* rhombohedral Sc₂SeTe in R-3m, neutral native Se interstitial (Seᵢ), 28-atom cell, from the pure elements: PBEsol defect formation enthalpy ΔHf 2.07 eV
* orthorhombic AlN₂Sc in Pmc2₁, neutral N-site vacancy (VN) (4-fold site), 32-atom cell, from the pure elements: HSE06 (remark: doubtful: it includes the strain energy of another functional's geometry) defect formation enthalpy ΔHf 4.32 eV